Relaxed structures from a DFT study of Ag on Zn's site next to Mg on Zn's site in ZnO (P63mc)

They can include metastable forms, forms that only their symmetry keeps from distorting, and reference structures, such as a clean host or a free molecule. Many lattices were held, and may come from another functional. Learned potentials proposed many of the starting structures, and made any amorphous part.

A supercell with the defect (1 Ag, 1 Mg, 70 O and 68 Zn atoms, charge -1), relaxed in r2SCAN:
140
Lattice="0 11.2078 -5.2115 8.0885 -8.4059 -5.2115 -8.0885 -8.4059 -5.2115" pbc="T T T"
O -0.003 -9.357 -13.652
O -0.004 -3.721 -13.646
O 1.616 -6.539 -13.271
Zn -0.031 -7.496 -13.001
Zn -1.61 -4.672 -13.032
Zn 1.621 -4.635 -12.998
Zn -3.251 -1.87 -13.022
Zn -0.008 -1.853 -13.025
Zn 3.245 -1.857 -13.029
O -4.631 0.795 -11.155
O -1.63 -10.271 -11.06
O -3.241 -7.468 -11.071
O -1.613 -4.686 -11.052
O -3.216 -1.916 -11.052
O 1.617 0.932 -11.05
O -0.031 -13.029 -11.043
O 1.618 -10.28 -11.044
O -0.034 -7.501 -11.004
O 3.269 -7.502 -11.004
O 1.617 -4.631 -10.998
O -0.004 -1.859 -11.048
O 3.24 -1.859 -11.049
O -1.58 0.942 -11.044
O 4.815 0.942 -11.043
Zn 1.617 -6.543 -10.505
Zn -0.003 -14.921 -10.417
Zn 1.619 -12.158 -10.428
Zn -1.642 -12.127 -10.408
Zn -0.005 -9.362 -10.411
Zn -1.63 -6.546 -10.411
Zn -3.233 -3.764 -10.42
Zn -0.016 -3.724 -10.421
Zn 3.249 -3.724 -10.422
Zn -4.847 -0.959 -10.424
Zn -1.636 -0.923 -10.44
Zn 1.618 -0.934 -10.428
Zn 4.871 -0.925 -10.44
Zn -3.227 1.872 -10.425
Zn 0.014 1.882 -10.427
Zn 3.219 1.882 -10.426
Zn 6.465 1.873 -10.425
Ag -6.475 1.909 -10.341
O -3.231 -9.324 -8.476
O -4.851 -6.541 -8.473
O 1.617 -6.545 -8.487
O -1.621 -0.935 -8.454
O 4.857 -0.934 -8.455
O -1.619 4.669 -8.452
O 1.618 4.671 -8.461
O 4.856 4.666 -8.452
O -1.633 -12.133 -8.433
O 1.618 -12.146 -8.445
O -0.003 -9.352 -8.433
O 3.238 -9.353 -8.433
O -1.623 -6.539 -8.434
O 4.857 -6.54 -8.435
O -6.47 -3.749 -8.437
O -3.238 -3.749 -8.445
O -0.01 -3.731 -8.44
O 3.246 -3.732 -8.44
O 6.474 -3.749 -8.446
O -4.85 -0.951 -8.442
O 1.618 -0.931 -8.449
O -3.229 1.867 -8.443
O 0.008 1.875 -8.448
O 3.229 1.873 -8.447
O 6.466 1.868 -8.444
O -4.847 4.684 -8.435
Zn 1.618 -4.683 -7.864
Zn -4.86 -10.282 -7.847
Zn -1.64 -10.262 -7.803
Zn 1.618 -10.28 -7.817
Zn 4.872 -10.26 -7.8
Zn -3.247 -7.469 -7.815
Zn 0.007 -7.473 -7.84
Zn 3.226 -7.474 -7.842
Zn -4.851 -4.691 -7.802
Zn -1.619 -4.675 -7.815
Zn 4.858 -4.676 -7.816
Zn -6.47 -1.875 -7.811
Zn -3.234 -1.882 -7.823
Zn -0.004 -1.863 -7.831
Zn 3.239 -1.863 -7.829
Zn 6.467 -1.883 -7.823
Zn -4.827 0.909 -7.791
Zn -1.611 0.935 -7.835
Zn 1.617 0.936 -7.819
Zn 4.851 0.936 -7.832
Zn -3.238 3.734 -7.824
Zn 0.001 3.745 -7.827
Zn 3.234 3.744 -7.829
Zn -1.6 6.541 -7.808
Zn 1.619 6.54 -7.816
O -6.47 -7.178 -5.971
O 0.006 -7.463 -5.854
O 3.229 -7.463 -5.855
O 1.617 -4.672 -5.881
O 0 -1.867 -5.854
O 3.234 -1.866 -5.854
O -1.612 0.938 -5.86
O 0.005 3.734 -5.852
O 3.23 3.733 -5.852
O -0.224 9.199 -5.946
O -3.23 -7.463 -5.837
O 6.467 -7.462 -5.839
O -1.613 -4.671 -5.842
O 4.848 -4.671 -5.842
O -4.821 -4.624 -5.831
O -3.223 -1.865 -5.848
O 1.617 0.931 -5.842
O -3.24 3.721 -5.842
O -1.636 6.489 -5.839
O 1.618 6.515 -5.842
Zn -4.848 -6.516 -5.205
Zn -1.613 -6.537 -5.219
Zn 1.618 -6.526 -5.226
Zn 4.849 -6.538 -5.22
Zn -3.21 -3.72 -5.196
Zn 0.01 -3.74 -5.24
Zn 3.225 -3.739 -5.24
Zn -4.847 -0.958 -5.199
Zn -1.614 -0.925 -5.229
Zn 1.616 -0.942 -5.22
Zn 4.85 -0.925 -5.229
Zn -3.225 1.861 -5.202
Zn -0.005 1.871 -5.226
Zn 3.241 1.87 -5.226
Zn -1.621 4.642 -5.208
Zn 1.617 4.659 -5.2
Zn -0.005 7.446 -5.211
O 0.009 -3.757 -3.273
O 3.229 -3.757 -3.273
O -1.623 -0.92 -3.264
O 1.617 -0.921 -3.25
O -0.001 1.866 -3.261
O -3.22 -3.726 -3.221
Zn 0.003 -1.877 -2.637
Zn -1.606 0.936 -2.608
Mg 1.619 0.945 -2.646
Zn -0.001 3.717 -2.59
